As2Sb2S3Se3 in R3m, at 1 GPa
functional: r²SCAN
conduction-band effective mass: 0.71 mₑ

Y3Sc2InN6 in Cm, monoclinic, strained +3% in shear between [100] and [010]
functional: RPBE
remark: doubtful
conduction-band effective mass: 0.34 mₑ

GeSi4C7 in P-6, hexagonal, strained +0.75% in shear between [11-20] and [1-100]
functional: PBE+D3(BJ)
remark: doubtful: the gap is so narrow that the bands may be inverted
conduction-band effective mass: 0.06 mₑ

CdZnMo2O8 in P2, monoclinic
functional: GGA-PBE
conduction-band effective mass: 1.50 mₑ

ZrSnHf2Si2O12 in C2, monoclinic, [010] axis strained uniaxially by -1%
functional: LDA
conduction-band effective mass: 0.89 mₑ

CsNaTa2O6 in P4/mmm, tetragonal
functional: GGA-PBE
remark: doubtful
conduction-band effective mass: 0.42 mₑ

ordered Si0.3Ge0.7 in Cm, monoclinic
functional: optB88-vdW
remark: doubtful
conduction-band effective mass: 0.12 mₑ

Cu2GeO2 in C2/c
functional: r²SCAN
conduction-band effective mass: 0.46 mₑ

Ag2ClI in R-3m
functional: GGA-PBE
conduction-band effective mass: 0.20 mₑ

ordered MoSe0.5S1.5 in P3m1, trigonal, +1.6% biaxial strain parallel to (0001), zero out-of-plane strain
functional: LDA
conduction-band effective mass: 0.61 mₑ

alpha-ZrNBr, +1.6% biaxial strain parallel to (001), zero out-of-plane strain
functional: PBE+D3(BJ)
remark: doubtful
conduction-band effective mass: 0.44 mₑ

LaYAl2O6 in I-42m, -1.2% uniaxial strain along [100]
functional: LDA
conduction-band effective mass: 0.63 mₑ